Compound	Symmetry	Theory	Formation enthalpy [eV atom⁻¹]	experimental value
Zr4HfN	C2/c, #15	r²SCAN	-0.67	-
PaHf2O2N3	Cmcm	HSE06	-2.53	-
BeZnCd2S4	I-4, #82	r²SCAN+rVV10	-0.93	-
Zn3N2 (zinc nitride)	C2/m, #12	r²SCAN	0.01	Zn3N2 (Ia-3): formation enthalpy = -5.4 kcal/mol (298.15 K)
Ta5Hf3C6N3	P-31m, #162	r²SCAN	-0.98	-
Hg5Ga2Se8	I-4m2	HSE06	-0.45	-
Mo2HgCaO8	I-4, #82	r²SCAN+rVV10	-2.20	-
Cu3Bi2Cs3O6	R-3m, #166	r²SCAN+rVV10	-1.11	-
Ru2ThB2	Fddd, #70	r²SCAN	-0.64	-
AlInAg2O4	P-3m1, #164	HSE06	-1.45	-
Mg3Li2Ge2Se8	Pc, #7	r²SCAN	-1.00	-
Rh5Si4	P21/m, #11	r²SCAN	-0.73	-
PdSe (palladium(II) selenide)	P63/mmc, #194	r²SCAN	-0.30	-
LuAlO3 (LuAP)	P63/mmc, #194	r²SCAN	-3.53	-
Ag2Pt6MgNaB2	P6/mmm, #191	r²SCAN	-0.41	-
Nb2Ta15Ti2Bi5O54	P1, #1	r²SCANh	-2.81	-